Calculated properties

Formula, Space group, Theory, Result
Sc3CdN, Pm-3m, r²SCAN+rVV10, crystallographic density Dx 4.95 g/cm³; cohesion energy 4.90 eV per atom; density of states at the Fermi energy 0.154 per eV per atom
rhombohedral Pt3CuAs8, "R-3, rhombohedral", r²SCAN, crystallographic density Dx 9.58 g/cm³; E_compound − E_competing phases 52 meV/atom; cohesion energy 4.05 eV per atom; density of states at the Fermi energy 0.31 per eV per atom
tetragonal LuPdAu2, "P4/mmm, tetragonal", r²SCAN, crystallographic density Dx 15.31 g/cm³; cohesion energy 4.53 eV per atom; density of states at the Fermi energy 0.485 per eV per atom
hexagonal NaZnP, "P6_3/mmc, hexagonal", r²SCAN+rVV10, crystallographic density Dx 3.38 g/cm³; E_compound − E_competing phases -104 meV/atom; cohesion energy 2.66 eV per atom